Computed values

GaAlAs2 in P3m1 by DFT-PBEsol => lowest optical phonon at the zone centre (negative if imaginary) 59.95 cm⁻¹
ordered Ge0.25Si0.75 in Pmn21 by GFN1-xTB (tight binding) => lowest optical phonon at the zone centre (negative if imaginary) 82.30 cm⁻¹
ordered PbHf0.5Ti0.5O3 in P4/mmm by SevenNet-l3i5 (machine-learned potential) => lowest optical phonon at the zone centre (negative if imaginary) -260.6 cm⁻¹
Hf2SiN4 in Pm by PET-OMAD-S (machine-learned potential) => lowest optical phonon at the zone centre (negative if imaginary) -66.09 cm⁻¹